Computed values

A palladium dopant on a carbon site (Pd_C) in 3C-silicon carbide (charge state +2) was studied in r2SCAN + T-matrix (remark: not checked against measurements; the defect's scattering is probably a little low; a charged defect's resonance can depend on the cell's size), where its f_res,min from the phonon scattering phase shifts, sharp or broad resonance equals 2.7 THz.